According to r²SCAN, an O interstitial paired with a Ga dopant on an Al site (Oᵢ–Ga_Al) in sapphire (Al₂O₃) (charge 0, atom: Ga with 6 O at 1.87 to 2.11 Å, part of the defect) has a Bader charge of Ga (ground state) of 1.99 e.
At the RPBE//r2SCAN+rVV10 level, initially bare rutile-phase SnO₂(110) with O replaced by Cl (2 Cl per O) at an areal density of 4.7 O nm⁻² (1.29 nm² surface cell) (remark: sensitive to the slab's thickness) shows a shift of the vacuum level from the unmodified surface (against the potential deep in the slab) of 0.11 eV.
At the r2SCAN+rVV10 level, InGaZnO₄ (amorphous, initially bare) after HBr adsorption to a surface coverage of 12.0 per square nanometer (1.16 nm² surface cell) (remark: a rebuilt layer, which a real surface needn't reach; one patch of a glass that a learned potential made) shows a mean Bader charge before the modification (surface Zn bonded to 1 Br of the added atoms) of 1.28 e, a mean Bader charge after the modification (surface Zn bonded to 1 Br of the added atoms) of 1.33 e, a mean length of the intact back bonds to O before the modification (surface Zn bonded to 1 Br of the added atoms) of 1.866 Å and a mean length of the intact back bonds to O after the modification (surface Zn bonded to 1 Br of the added atoms) of 2.107 Å.
At the r2SCAN+rVV10 level, the band of the torsion of CH3 bonded to N (the lower in wavenumber of 2 such; 4 modes per cell) at the reacting site after the step Hf(NMe2)4 → Hf(NMe2)3* + NMe2* on bare Ru(0001) (1.0 nm² cell) (remark: such values missed their lab check in r2SCAN+rVV10; the product may have lower forms) shows a harmonic wavenumber of the band's lowest mode of 308 cm-1 and a harmonic wavenumber of the band's highest mode of 355 cm-1.
At the ωB97X-D3(BJ) level, gaseous SiF4(PMe3) (name: tetrafluoro(trimethylphosphine)silicon) shows a Hirshfeld charge on the Si atom of 0.48 e, a least positive Hirshfeld charge on one F atom of -0.24 e, a most positive Hirshfeld charge on one F atom of -0.21 e and a Hirshfeld charge on the trimethylphosphine ligand of 0.39 e.
At the HSE06-D3(BJ)//r2SCAN+rVV10 level, the reaction Hf* + 4 F* + 2 CH3OH(g) → Hf vacancy + HfF2(OCH3)2(g) + 2 HF(g) at a top Hf atom (originally bonded to 5 F and 1 O) on amorphous HfO2 with 6.7 F per nm² (1.19 nm² cell) (remark: r2SCAN+rVV10 missed its lab check on which materials etch; one patch of a glass that a learned potential made; the surface is metastable, as it has a lower form) shows an overall reaction energy per atom removed of 4.69 eV.
According to ωB97M-V//r2SCAN+rVV10, HCl adsorbed on Si0.5Ge0.5(100), with OH on each dimer's Si and H on its Ge, on alternate sides of the row (coverage 0.82 per nm², intact) (remark: not checked against measurements; one random arrangement of the alloy) has an adsorption energy (negative if bound) of -0.44 eV.
At the r2SCAN+rVV10 level, the etch step (*O)3Si(OH) + HBr(g) → (*O)3SiBr + H2O(g) (HBr replacing OH) on a-SiO₂ surface, OH coverage 4.1 nm⁻² (site with one Si atom initially bonded to four O atoms (1.59, 1.61, 1.64, 1.65 Å), 1.45 nm² surface cell) (remark: one patch of a glass that a learned potential made; one site of one small amorphous model; the surface is metastable, as it has a lower form) shows a zero-point correction to the activation barrier (from the adsorbed state) of 0.09 eV, a zero-point correction to the transition-state energy (relative to the separated reactants) of 0.13 eV, a zero-point correction to the adsorption energy before reaction of 0.05 eV and a zero-point correction to the reaction energy (from the separated reactants to the separated products) of 0.03 eV.
According to ωB97X-D3(BJ), the gas-phase oxidative addition Ru(chd)(CO)2 + Si2H6 → Ru(SiH3)2(chd)(CO)2 (chd: 1,3-cyclohexadiene) (remark: the path may end in a higher isomer of the product) has a Hirshfeld charge on the Ru in the product of 0.24 e.
According to transition-state theory on rev-vdW-DF2//r2SCAN+rVV10, the reaction Ru(tmm)(CO)3 → Ru(CO)3* + tmm* (Ru(tmm)(CO)3 = tricarbonyl(trimethylenemethane)ruthenium) at a full inhibitor layer of butylphosphonic acid (bound by BuPO3H2 → PC4H10O3* + ½ H2; 5.4 per nm²) on bare Cu(111) surface (10 Pa gas pressure, 1.48 nm² cell) (remark: not checked against measurements; a surface atom is drawn up, over an unknown barrier; from a constrained structure, not a true saddle; its electronic state is in doubt; the final products' energy is unknown; with estimated vibrations) has a log10 of the net rate per site in s⁻¹, ignoring competing reactions (150 °C) of -35.3, a log10 of the net rate per site in s⁻¹, ignoring competing reactions (250 °C) of -28.7 and a log10 of the net rate per site in s⁻¹, ignoring competing reactions (350 °C) of -24.1.
According to optB88-vdW//r2SCAN+rVV10, the reaction [C4H10O3P]* + Mo(cht)(CO)3 → [C4H10O3P]Mo(cht)(CO)2* + CO (Mo(cht)(CO)3 = tricarbonyl(cycloheptatriene)molybdenum) at a full inhibitor layer of butylphosphonic acid (bound by BuPO3H2 → PC4H10O3* + ½ H2; 5.9 per nm²), less one molecule per cell, on bare Mo(110) surface (1.54 nm² supercell) (remark: not checked against measurements; a structure isn't fully relaxed; from a constrained structure, not a true saddle; the reference layer relaxed to a lower form) has a transition-state energy (relative to the separated reactants) of 4.16 eV and an activation barrier (from the adsorbed state) of 4.91 eV.
At the r2SCAN+rVV10 level, HNMe2 adsorbed on β-Si3N4(0001) with 6.0 F and 6.0 NH per nm² (molecular adsorption, coverage 0.67 nm⁻²) shows a shortest hydrogen bond (N-H···N, from the surface's H to the acceptor) of 1.96 Å.
At the binary-encounter-Bethe (BEB) theory on Hartree-Fock orbitals with an ωB97M-V threshold level, gaseous GaMe3(NCMe) (name: (acetonitrile)trimethylgallium) (remark: not checked against measurements) shows a total electron-impact ionization cross section at 70 eV of 18.9 Å², a total electron-impact ionization cross section at 100 eV of 18.3 Å², a total electron-impact ionization cross section at 200 eV of 14.6 Å², a total electron-impact ionization cross section at 500 eV of 8.75 Å² and a total electron-impact ionization cross section at 1000 eV of 5.38 Å².
At the HSE06 on r2SCAN geometries level, an O atom (bonded to 3 In and 1 Zn; 3.26 Å from the defect) at an O vacancy (charge 0; the missing O was bonded to 3 In and 1 Zn; nearest metals Zn at 1.7 Å, In at 2.1 Å, In at 2.1 Å, In at 2.6 Å and In at 3.5 Å) in amorphous In-Ga-Zn oxide (In:Ga:Zn = 2:1:1) (remark: such values missed their lab check; a learned potential made the glass) shows a quadrupole coupling C_Q of ¹⁷O of -3.51 MHz.
According to LAK on r2SCAN geometries, an O atom (neighbours Ga at 1.90 Å (which has 4 O), Ga at 2.04 Å (5 O), Zn at 2.05 Å (4 O); 2.38 Å from the defect) at an O vacancy (charge +2; the missing O was bonded to 2 In, 1 Ga and 1 Zn; nearest metals In at 2.1 Å, Ga at 2.2 Å, Zn at 2.5 Å, Zn at 3.6 Å and In at 3.6 Å) in amorphous multicomponent oxide with In, Ga and Zn cations in a mole ratio of 1:3:2 (remark: such values missed their lab check; a learned potential made the glass) has a quadrupole coupling C_Q of ¹⁷O of -3.70 MHz and a field-gradient asymmetry η of 0.57.
According to r2SCAN+rVV10, the reaction HCl(g) → HCl(surface, split or whole) on H-terminated Si(110) (one H per top Si atom) with 0.8 HCl per nm² adsorbed (1.25 nm² surface cell) (remark: this method missed its lab check on metals; a rebuilt layer, which a real surface needn't reach) has a mean reaction energy (from zero up to this coverage) of -0.46 eV.
At the detailed balance with unit sticking on r2SCAN+rVV10//rev-vdW-DF2 level, SiHF3 adsorbed on Ni-terminated δ-Ni2Si(100) (axes b < a < c) (remark: the same calculation in rev-vdW-DF2 missed its lab check on binding energies; some starts fell apart, so it may be short-lived) shows a log10 of the desorption rate constant in s⁻¹ (200 °C) of 2.2, a log10 of the desorption rate constant in s⁻¹ (300 °C) of 4.6 and a log10 of the desorption rate constant in s⁻¹ (400 °C) of 6.3.
According to PBE0-D3(BJ)//ωB97X-D3(BJ), the gas-phase ion-pair formation e⁻ + Al(SiH3)3 → Al(SiH3)2⁺ + SiH3⁻ + e⁻ (remark: not checked against measurements) has a thermochemical threshold energy at 0 K of 7.90 eV.
At the r2SCAN+rVV10 level, the removal of one surface atom as Ni(g) on N-covered Ni(100) at a coverage of 8.3 N atoms/nm², starting from the clean surface (0.96 nm² surface cell) (remark: not checked against measurements; an upper bound; its electronic state is in doubt) shows a removal energy (at the easiest site found, with any ligands taken from the surface) of 5.76 eV.
At the RPBE on rescaled r2SCAN geometries level, a freestanding 1.19-nm-thick (001)-oriented thin film of PtSi in Pnma, no. 62 ([010] transport at 300 K, 16 atomic layers, two Si-terminated surfaces with an as-cut outer Si–Pt interlayer distance of 0.66 Å) (remark: not checked against measurements) shows a ballistic conductance per width of 7.25 G₀/nm, a ballistic conductance per cross-sectional area of 0.467 ×10¹⁵ S/m², a ratio to the bulk's ballistic conductance per area of 1.10 and a ratio to the bulk's conductivity (at the same constant relaxation time) of 0.981.
According to r2SCAN + T-matrix and Boltzmann transport, a W dopant on a B site (W_B) in zinc-blende BP (defect charge +1, spin moment 2 μ_B, concentration 1·10²⁰ cm⁻³, neglecting scattering by free electrons and holes) (remark: this method missed its lab check on dopants that give free carriers; leaves out scattering by the defect's spin or reorientation) has a mean phonon-defect scattering rate from the force-constant change alone (1.5 THz) of 0.14 ns⁻¹, a mean phonon-defect scattering rate from the force-constant change alone (2 THz) of 0.45 ns⁻¹, a mean phonon-defect scattering rate from the force-constant change alone (3 THz) of 2.6 ns⁻¹, a mean phonon-defect scattering rate from the force-constant change alone (4 THz) of 9.9 ns⁻¹, a mean phonon-defect scattering rate from the force-constant change alone (6 THz) of 220 ns⁻¹ and a mean phonon-defect scattering rate from the force-constant change alone (8 THz) of 190 ns⁻¹.
According to ωB97M-V without VV10//ωB97X-D3(BJ), gaseous ReOF5 (name: pentafluorooxorhenium) (remark: not checked against measurements) has a mean static electronic polarizability of 7.50 Å³.
At the optB88-vdW//r2SCAN+rVV10 level, the reaction HfCp2Cl2 → Hf(C5H5)2Cl* + Cl* (HfCp2Cl2 = dichlorobis(cyclopentadienyl)hafnium) on TiN (100), bare (1.16 nm² supercell) (remark: r2SCAN+rVV10 missed its lab check on barriers) shows an activation barrier (from the adsorbed state) of 0.50 eV and a transition-state energy (relative to the separated reactants) of -0.74 eV.
According to r²SCAN, an In atom (neighbours O at 2.09, 2.12, 2.18, 2.19 and 2.26 Å; nearest metal Ga at 3.09 Å; 4.0 Å from the defect) at an O vacancy (charge +1; the missing O was bonded to 1 In, 2 Ga and 1 Zn; nearest metals Ga at 1.8 Å, Ga at 2.3 Å, In at 2.3 Å, Zn at 2.8 Å and Ga at 3.4 Å) in amorphous multicomponent oxide with In, Ga and Zn cations in a mole ratio of 2:3:1 (remark: not checked against measurements; a learned potential made the glass; this method's Ga and In couplings were 30 to 70% too small in two measured radicals; the isotropic part lacks core polarization; this form is never the stable one in HSE06) has an isotropic ¹¹⁵In hyperfine coupling of 54.6 MHz, a principal ¹¹⁵In hyperfine value (smallest in size) of 54.2 MHz, a principal ¹¹⁵In hyperfine value (middle in size) of 54.5 MHz and a principal ¹¹⁵In hyperfine value (largest in size) of 55.1 MHz.